{"formula": "TaRuAgNi", "sg": "Pmmm", "xc": "WC", "average DOS within approximately ±0.2 eV of the Fermi level [states/eV per atom]": 0.221, "average Fermi velocity [10⁵ m/s]": 3.680}
{"formula": "Mg2Sc", "sg": "Fd-3m", "xc": "DFT (PBEsol)", "average DOS within approximately ±0.2 eV of the Fermi level [states/eV per atom]": 1.238}
{"formula": "SrCdZn2Si2", "sg": "P-3m1", "xc": "HSE06 hybrid DFT", "average DOS within approximately ±0.2 eV of the Fermi level [states/eV per atom]": 0.127, "G_Hill [GPa]": 16.61, "Young's modulus E in the Hill approximation [GPa]": 45.47, "second-order elastic constant C11 [GPa]": 141.7, "second-order elastic constant C12 [GPa]": 45.78, "second-order elastic constant C13 [GPa]": 28.36}
{"formula": "Lu2PdAg", "sg": "P4/mmm, no. 123", "case": "on the lattice of Y2PdAg", "xc": "WC+SOC", "average DOS within approximately ±0.2 eV of the Fermi level [states/eV per atom]": 0.666}